Simulation summary

Task: estimate the r2SCAN+rVV10 result for Pt(NH3)4Cl2 (I4/mmm).
Answer: electron effective mass 0.60 m_e